DFT results

When Ni$_{5}$Ta(100) surface (C2/m) (15.2 Å slab) is calculated with HSE12s, the mean density of states in a window of roughly ±0.2 eV centred on E$_{F}$ is 0.397 states/eV per atom. When the (111) surface of V (Im-3m) (3.4 Å film) is calculated with r²SCAN, the mean density of states in a window of roughly ±0.2 eV centred on E$_{F}$ is 0.926 states/eV per atom. When NiSbAs(110) surface (Pmn2$_{1}$) (8.9 Å slab) is calculated with LDA, the mean density of states in a window of roughly ±0.2 eV centred on E$_{F}$ is 0.230 states/eV per atom. We ran r²SCAN+SOC on Pd$_{4}$Ti(001) surface (I4/m) (3.8 Å slab) and found that its mean density of states in a window of roughly ±0.2 eV centred on E$_{F}$ is 0.848 states/eV per atom.